Computed values

With PBEsol+DMFT, we obtain for Fe2AlB2 in Cmmm (+1.2% uniaxial strain along [100]) a maximum long-time d-shell magnetic moment in the paramagnetic phase of 0.736 μ_B, a largest equal-time local magnetic moment of any d shell of 1.799 μ_B and an effective mass enhancement of 2.249.

With PBEsol+DMFT, we obtain for Fe3CoSi4 in R3 (+1.2% equibiaxial strain in (0001)) a maximum long-time d-shell magnetic moment in the paramagnetic phase of 0.418 μ_B, a largest equal-time local magnetic moment of any d shell of 1.650 μ_B and an effective mass enhancement of 1.570.

With PBEsol+DMFT, we obtain for LaNi3PtGa6 in Amm2 a maximum long-time d-shell magnetic moment in the paramagnetic phase of 0.063 μ_B, a largest equal-time local magnetic moment of any d shell of 0.990 μ_B and an effective mass enhancement of 1.139.

With PBEsol+DMFT, we obtain for Fe2Ni3Cu in P4/mmm a maximum long-time d-shell magnetic moment in the paramagnetic phase of 2.089 μ_B and a largest equal-time local magnetic moment of any d shell of 2.506 μ_B.

Calculations on Cu2TiS2Te in Imm2 with PBEsol+DMFT yield a maximum long-time d-shell magnetic moment in the paramagnetic phase of 0.046 μ_B and a largest equal-time local magnetic moment of any d shell of 1.533 μ_B.

Calculations on Ba3CaTi4O10 in I4/mmm (with the lattice vectors of Ba3EuTi4O10) with PBEsol+DMFT yield a maximum long-time d-shell magnetic moment in the paramagnetic phase of 0.192 μ_B, a largest equal-time local magnetic moment of any d shell of 1.303 μ_B and an effective mass enhancement of 1.340.

Calculations on MgSc2Fe in P4/mmm (-2% equibiaxial strain in (001)) with PBEsol+DMFT yield a maximum long-time d-shell magnetic moment in the paramagnetic phase of 0.145 μ_B, a largest equal-time local magnetic moment of any d shell of 1.649 μ_B and an effective mass enhancement of 1.122.

Calculations on CrFCl2 in Immm with PBEsol+DMFT yield a maximum long-time d-shell magnetic moment in the paramagnetic phase of 3.009 μ_B and a largest equal-time local magnetic moment of any d shell of 3.146 μ_B.

With PBEsol+DMFT, we obtain for ScV2Ga4 in I4/mmm a maximum long-time d-shell magnetic moment in the paramagnetic phase of 0.301 μ_B, a largest equal-time local magnetic moment of any d shell of 1.923 μ_B and an effective mass enhancement of 1.285.

Calculations on TiVMn2S8 in P-1 (P-1-type order, 67% pairs of dissimilar atoms) with PBEsol+DMFT yield a maximum long-time d-shell magnetic moment in the paramagnetic phase of 2.936 μ_B and a largest equal-time local magnetic moment of any d shell of 3.206 μ_B.

Calculations on HfVMo2N2 in Amm2 with PBEsol+DMFT yield a maximum long-time d-shell magnetic moment in the paramagnetic phase of 0.163 μ_B, a largest equal-time local magnetic moment of any d shell of 1.781 μ_B and an effective mass enhancement of 1.198.

Calculations on FePbGe in P4/mbm with PBEsol+DMFT yield a maximum long-time d-shell magnetic moment in the paramagnetic phase of 1.692 μ_B, a largest equal-time local magnetic moment of any d shell of 2.283 μ_B and an effective mass enhancement of 4.194.